Crystal  Theory  Remark  Rate constant k(250 °C) per path for terrace hops [s⁻¹]  Rate constant k(400 °C) per path for terrace hops [s⁻¹]
one Ag adatom at the triangular-microfaceted B step of the Pt(111) surface  transition-state theory on r2SCAN+rVV10 with PBEsol's prefactor  this method missed its lab check on barriers; the slab's magnetism may be an artefact; only a scale, as the barrier is under 3 kT  1.4e+11  2.3e+11